Computed values

Compound  System  Theory  Remark  Eth (thermochemical, 0 K) [eV]
the gas-phase dissociative ionization e⁻ + Ru(CO)(PMe3) → Ru(PMe3)⁺ + CO + 2 e⁻  -  B2GP-PLYP-D3(BJ)//ωB97X-D3(BJ)  not checked against measurements; a ground state's spin is unsure  8.41
reaction GeH3(SiH3)(g) + e⁻ → GeH2(SiH3)⁺(g) + H(g) + 2e⁻  -  r2SCAN-D4//ωB97X-D3(BJ)  not checked against measurements  11.01
OH⁺ + Mo(OH)3 + 2e⁻ fragmentation channel of gas-phase Mo(OH)4 under electron impact  -  B2GP-PLYP-D3(BJ)//ωB97X-D3(BJ)  not checked against measurements  16.55
gas-phase reaction e + H2NO → HNO + H⁺ + 2e  -  CCSD(T)//ωB97X-D3(BJ)  not checked against measurements  16.21
gas-phase ion-pair formation e⁻ + GeH3(tBu) → GeH3⁻ + tBu⁺ + e⁻  -  PBE0-D3(BJ)//ωB97X-D3(BJ)  not checked against measurements  7.96
the gas-phase dissociative electron attachment e⁻ + Co(CO)(NO)(PF3) → Co(CO)(NO) + PF3⁻  -  ωB97M-V//ωB97X-D3(BJ)  not checked against measurements; spin-contaminated  1.50
gas-phase dissociative ionization e⁻ + GeMe2Br2 → GeMe2Br⁺ + Br + 2 e⁻  -  PBE0-D3(BJ)//ωB97X-D3(BJ)  not checked against measurements  10.47
the gas-phase ion-pair formation e⁻ + ScMe2(OH) → ScMe2⁺ + OH⁻ + e⁻  -  r2SCAN-D4//ωB97X-D3(BJ)  not checked against measurements  9.72
the gas-phase dissociative ionization e⁻ + PdOBr → PdBr + O⁺ + 2 e⁻  -  r2SCAN-D4//ωB97X-D3(BJ)  not checked against measurements  16.89
gas-phase dissociative attachment (e + Rh(NH2)2 → NH2 + Rh(NH2)⁻)  -  PBE0-D3(BJ)//ωB97X-D3(BJ)  not checked against measurements  2.09
gas-phase dissociative electron attachment e⁻ + Rh(CNMe) → Rh⁻ + CNMe  CNMe: methyl isocyanide  r2SCAN-D4//ωB97X-D3(BJ)  not checked against measurements; an atom's spin-orbit lowering may be too small  1.32
electron-impact fragmentation of CrBr4 gas into the cation CrBr3⁺ and the atomic anion Br⁻  -  ωB97M-V//ωB97X-D3(BJ)  not checked against measurements; the double hybrid and the other functionals disagree; a ground state's spin is unsure; spin-contaminated  8.39